Calculated properties

* gallium mononitride (GaN), Mn–Sc complex (Mn_Ga–Sc_Ga), charge +1, spin 3/2, about Cs symmetry, nucleus: Ga with 4 N at 1.93 to 2.01 Å, 3.15 Å from the atom with the most spin, mean of 2 alike: r²SCAN on HSE06 geometries C_Q(⁶⁹Ga) 20.6 MHz, Voronoi atomic spin population ρ 0.008 electrons